Computed values

Within hybrid DFT (HSE06), Gd2Cr3S12 (P-1) is found to have a calculated min. direct gap of 0.89 eV.
CoPd2ZrO6 (P1) was studied in DFT (r2SCAN), where its calculated min. direct gap equals 0.28 eV.
Within hybrid DFT (HSE06), Na(H2S)(SeH) (C2/m) is found to have a calculated min. direct gap of 4.07 eV.
Within hybrid DFT (HSE06), Au3TaSe4 (P-43m) is found to have a calculated min. direct gap of 1.76 eV and a calculated electronic band gap Eg with SOC included of 1.29 eV.
Within hybrid DFT (HSE06), CaMgMnN2 (P3m1) is found to have a calculated min. direct gap of 2.47 eV.
Na2Fe2Al2Mo3O16 (R3m) was studied in r2SCAN+U, where its calculated min. direct gap equals 1.78 eV.
Li2B3O4N (Pm) was studied in hybrid DFT (HSE06), where its calculated min. direct gap equals 7.77 eV.
Within hybrid DFT (HSE06), TiMo6Se8 (P-1) is found to have a calculated min. direct gap of 0.45 eV.
Within hybrid DFT (HSE06), Cs2CoFe2O6 (Cm) is found to have a calculated min. direct gap of 2.85 eV, a mass density of 4.11 g/cm^3 and an energy above the lowest-energy combination of other phases of 26 meV per atom.
Within DFT (r2SCAN), Be2SiON2 (P6_3mc) is found to have a calculated min. direct gap of 6.01 eV.
Within hybrid DFT (HSE06), LiAsF6 (R-3) is found to have a calculated min. direct gap of 8.46 eV.
TeF4 (P2_12_12_1) was studied in hybrid DFT (HSE06), where its calculated min. direct gap equals 5.88 eV.
Zn3Fe2In4Te12 (I-42m) was studied in hybrid DFT (HSE06), where its calculated min. direct gap equals 1.43 eV and its calculated electronic band gap Eg with SOC included equals 1.26 eV.
ScNbO3 (Pbca) was studied in DFT (r2SCAN), where its calculated min. direct gap equals 1.87 eV.
Within r2SCANh, Zn7Fe2O10 (R3m) is found to have a calculated min. direct gap of 2.57 eV, a mass density of 5.58 g/cm^3 and an energy above the lowest-energy combination of other phases of 32 meV per atom.
ordered Sc0.25Al0.75N (Pm-3m) was studied in hybrid DFT (HSE06), where its calculated min. direct gap equals 3.41 eV.